DFT results

Formula	Space group	Case	Functional	CBM effective mass [m₀]
boron nitride	P6̄m2, hexagonal	2D form, 4L	rev-vdW-DF2	0.53
CdAlCrS4	Imma	-	WC	0.37